[DFT (r2SCAN)] iron germanide Fe3Ge (space group Pmmn, orthorhombic): plasma frequency = 5.05 eV, rms Fermi velocity = 5.14 ×10⁵ m/s, resistivity times mean free path = 12.2 ×10⁻¹⁶ Ω m², lowest plasma frequency = 4.58 eV, highest plasma frequency = 5.68 eV, resistivity times mean free path along best axis = 10.4 ×10⁻¹⁶ Ω m²
[r²SCAN+rVV10] Sn2P2Se6 (space group P21/c): electrons per atom (filled shells, Sn 5s) = 1.9, band centre from the valence band top (filled shells, Sn 5s) = -5.40 eV, electrons per atom (filled shells, Sn 5p) = 1.7, electrons per atom (filled shells, P 3p) = 3.0, electrons per atom (filled shells, Se 4p) = 4.4, band centre from the valence band top (filled shells, Se 4p) = -2.60 eV